Simulation summary

Zr-substituted Ta(110) (one host atom replaced in the top layer)
functional: rev-vdW-DF2
Zr height above the topmost atoms of the clean surface: 0.24 angstrom
Zr displacement from the ideal lattice site: 0.24 angstrom
distance between Zr and the closest Ta atom: 2.94 angstrom
AIM atomic charge q_Zr: 0.67 e
maximum relaxation distance of any host atom: 0.08 angstrom

substitutional Zr at the Si site 2.6 Å below the Si/Ti-terminated Ti5Si3(0001) surface
functional: rev-vdW-DF2
Zr height above the topmost atoms of the clean surface: -2.52 angstrom
Zr displacement from the ideal lattice site: 0.22 angstrom
distance between Zr and the closest Ti atom: 2.65 angstrom
distance between Zr and the closest Si atom: 2.81 angstrom
AIM atomic charge q_Zr: -0.32 e
maximum relaxation distance of any host atom: 0.26 angstrom